Computed values

crystal; symmetry; functional; remark; result
Ba3Mg2Cu2Sb4; P-3m1; PBEsol; -; K_0 45 GPa
CoIrAl; F-43m; PBEsol; -; V/N 15.4 Å³/atom
MnFeSn; Pnma; HSE06; doubtful; V/N 17.1 Å³/atom
NaLiSnTeO6; R3; SevenNet-l3i5 (machine-learned potential); without LO-TO splitting; highest phonon wavenumber at q = 0 (without LO–TO splitting) 652 1/cm